Ni3Pd5Se8 in C2/m, no. 12 by r2SCAN => average distance from Pd to its 8 nearest neighbors 2.705 Å, average distance from Ni to its 8 nearest neighbors 2.609 Å
V7Zn in R-3m, no. 166 by r2SCAN => electronic DOS in a window of about ±0.4 eV centered on the Fermi energy 1.133 states/eV per atom
Al3B2As5 in Imm2, (100) surface, 3.7 Å film by PBEsol => conduction band minimum below the vacuum level 4.1 eV
N6WZr3 in Cmc21, no. 36, neutral vacancy on the tungsten sublattice, 40-atom cell by HSE06 => calculated widest gap in the density of states around E_F 1.886 eV, calculated gap between the highest occupied and lowest unoccupied levels 1.886 eV
B20 PtAl in P213, Sn substituting for Pt, 1 in 16 by HSE06 => ΔE_sub 4.1 eV
ordered Cd0.5Hg0.25Zn0.25S in Pm, no. 6, substitutional phosphorus impurity at the sulfur site (next to 3 Cd and 1 Zn), 6.25% P by HSE06 => calculated widest gap in the density of states around E_F 1.528 eV, calculated gap between the highest occupied and lowest unoccupied levels 0.000 eV
AlHf5Pb2 in I4/mcm, no. 140 by HSE03 => calculated bandgap energy 0.0 eV
Ga12Mg in Im-3, no. 204, neutral vacancy on the magnesium sublattice, 52-atom cell by HSE06 => electronic DOS in a window of about ±0.4 eV centered on the Fermi energy 0.326 states/eV per atom